At the r2SCAN+rVV10 level, Ta3WSe8 (Cm) shows a first-neighbor distance r(Ta–Se) of 2.52 angstrom and a first-neighbor distance r(W–Se) of 2.56 angstrom.
At the r²SCAN level, Ba<sub>2</sub>InRh (Amm2, #38) shows a first-neighbor distance r(Rh–In) of 2.68 angstrom, a first-neighbor distance r(Ba–Rh) of 3.20 angstrom and a first-neighbor distance r(Ba–In) of 3.47 angstrom.
At the r²SCAN level, BaOSc<sub>2</sub>Sn<sub>2</sub> (P4/mmm, #123) shows a first-neighbor distance r(Sc–O) of 2.29 angstrom, a first-neighbor distance r(Sn–Sn) of 2.93 angstrom and a first-neighbor distance r(Ba–O) of 3.37 angstrom.
According to r²SCAN, Hf4CuN2 (Cmcm) has a first-neighbor distance r(Hf–N) of 2.24 angstrom and a first-neighbor distance r(Hf–Cu) of 2.62 angstrom.
At the r²SCAN level, BaAg2Sn2 (I4/mmm) shows a first-neighbor distance r(Ag–Ag) of 2.79 angstrom, a first-neighbor distance r(Ag–Sn) of 2.86 angstrom and a first-neighbor distance r(Ba–Ag) of 3.68 angstrom.
According to r²SCAN, Co<sub>3</sub>Fe<sub>5</sub> (I4/mmm, #139) has a first-neighbor distance r(Fe–Co) of 2.45 angstrom and a first-neighbor distance r(Fe–Fe) of 2.46 angstrom.
At the r²SCAN level, CoCuLa<sub>8</sub>Rh<sub>2</sub> (P2/m, #10) shows a first-neighbor distance r(La–Co) of 2.69 angstrom, a first-neighbor distance r(La–Rh) of 2.81 angstrom and a first-neighbor distance r(La–Cu) of 2.93 angstrom.
At the r²SCAN level, ordered Hf<sub>1.5</sub>Zr<sub>0.5</sub>CSb (P3m1, #156) shows a first-neighbor distance r(Hf–C) of 2.29 angstrom, a first-neighbor distance r(Zr–C) of 2.35 angstrom and a first-neighbor distance r(Hf–Sb) of 2.98 angstrom.
At the r²SCAN level, stannous phosphate (Sn<sub>3</sub>(PO<sub>4</sub>)<sub>2</sub>) (C2/c, #15) shows a first-neighbor distance r(P–O) of 1.52 angstrom and a first-neighbor distance r(Sn–O) of 2.14 angstrom.
According to r²SCAN, GeNbPd (Pnma, #62) has a first-neighbor distance r(Pd–Ge) of 2.45 angstrom and a first-neighbor distance r(Nb–Ge) of 2.73 angstrom.
At the r2SCAN+rVV10 level, AgCl<sub>6</sub>Rb<sub>4</sub> (P4/mnc, #128) shows a first-neighbor distance r(Ag–Cl) of 2.41 angstrom and a first-neighbor distance r(Rb–Cl) of 3.23 angstrom.
According to r²SCAN, AuIn<sub>2</sub>Sr (P2<sub>1</sub>/m, #11) has a first-neighbor distance r(Au–In) of 2.72 angstrom and a first-neighbor distance r(Sr–Au) of 3.22 angstrom.
At the r²SCAN level, IrNPdSr<sub>2</sub> (P4/mmm, #123) shows a first-neighbor distance r(Ir–N) of 1.86 angstrom, a first-neighbor distance r(Sr–N) of 2.70 angstrom and a first-neighbor distance r(Sr–Pd) of 3.28 angstrom.
At the r²SCAN level, AuBa<sub>2</sub>BiPd<sub>6</sub> (R-3, #148) shows a first-neighbor distance r(Pd–Au) of 2.67 angstrom, a first-neighbor distance r(Pd–Bi) of 2.71 angstrom and a first-neighbor distance r(Ba–Au) of 3.18 angstrom.
At the r2SCAN+rVV10 level, AsLa<sub>2</sub>Te (P4/mmm, #123) shows a first-neighbor distance r(La–As) of 3.16 angstrom and a first-neighbor distance r(La–Te) of 3.16 angstrom.
At the r²SCAN level, Cu<sub>2</sub>GeTa (P4/mmm, #123) shows a first-neighbor distance r(Cu–Cu) of 2.65 angstrom and a first-neighbor distance r(Ta–Ge) of 2.65 angstrom.
According to r2SCAN+rVV10, Br<sub>4</sub>GeTl<sub>2</sub> (C2/m, #12) has a first-neighbor distance r(Ge–Br) of 2.78 angstrom and a first-neighbor distance r(Tl–Br) of 3.32 angstrom.
According to r2SCAN+rVV10, lead(II) selenide (PbSe) (P6<sub>3</sub>/mmc, #194) has a first-neighbor distance r(Pb–Se) of 2.97 angstrom.
According to r2SCAN+rVV10, BiCl<sub>6</sub>HgNa (P-31c, #163) has a first-neighbor distance r(Hg–Cl) of 2.68 angstrom, a first-neighbor distance r(Bi–Cl) of 2.72 angstrom and a first-neighbor distance r(Na–Cl) of 2.81 angstrom.
At the r2SCAN+rVV10 level, AsBaCaI (R3m, #160) shows a first-neighbor distance r(Ca–As) of 2.97 angstrom, a first-neighbor distance r(Ba–As) of 3.19 angstrom and a first-neighbor distance r(Ca–I) of 3.43 angstrom.
According to r²SCAN, PtSe<sub>6</sub>Ti<sub>3</sub> (R-3, #148) has a first-neighbor distance r(Ti–Se) of 2.56 angstrom and a first-neighbor distance r(Pt–Se) of 2.60 angstrom.
According to r²SCAN, Mn2FeRu (P4mm) has a first-neighbor distance r(Fe–Ru) of 2.54 angstrom, a first-neighbor distance r(Mn–Fe) of 2.59 angstrom and a first-neighbor distance r(Mn–Mn) of 2.60 angstrom.
According to r²SCAN, Pd<sub>5</sub>SbY (P4/mmm, #123) has a first-neighbor distance r(Pd–Sb) of 2.65 angstrom, a first-neighbor distance r(Pd–Pd) of 2.90 angstrom and a first-neighbor distance r(Y–Pd) of 2.90 angstrom.
At the r²SCAN level, Ge<sub>4</sub>Ir<sub>2</sub>La<sub>3</sub> (C2/m, #12) shows a first-neighbor distance r(Ir–Ge) of 2.44 angstrom and a first-neighbor distance r(La–Ge) of 3.16 angstrom.